crystal  symmetry  case  method  remark  result
ordered Ir₂Te₁.₂₅S₁.₇₅  P1, triclinic  +1.2% (001) biaxial strain  PET-MAD-S 1.6 (machine-learned potential)  -  volume 19 Å³ per atom
SbTeSe4  C2/c  -  optPBE-vdW  -  density of states within about 0.4 eV of the Fermi level 0.368 states/eV per atom
RuPt3  P4/nmm  at 10 GPa  BEEF-vdW  -  density of states within about 0.2 eV of the Fermi level 1.323 states/eV per atom
Nb₄Ni₃Rh  Pmmm, orthorhombic  -  HSE06  -  volume 14 Å³ per atom
TiRuRhAl  F4̄3m, cubic  -  PBEsol  -  formation energy -1.0 eV per atom
Pt4NiCu5  P4/mmm  -  PET-OMat-S (machine-learned potential)  -  bulk modulus 182 GPa
MnNiGe  P6₃/mmc, hexagonal  two-up, two-down spin sequence  HSE06  -  largest spin moment on one atom 3.856 μB
Co4Cu  R-3m  -  EAM (force field)  without LO-TO splitting  highest zone-center phonon 299 cm⁻¹